Crystal & Space group & Method & Remark & Calculated onset above band gap [eV] & Onset of direct absorption at 10 per μm [eV] & Direct absorption at 589 nm [per μm] & Efficiency of an ideal solar cell 0.5 μm thick by direct absorption [%] \\
\hline
K$_2$LiTiP$_2$ & Ibam, No. 72 & r²SCAN shifted to the HSE06 gap & - & 0.10 & 2.79 & 0.91 & 21.0 \\
DyTb2Na3Te6 & C2/m & r²SCAN+rVV10 shifted to the HSE06 gap & 4f levels left out & 1.11 & 2.93 & 0.00 & 3.5 \\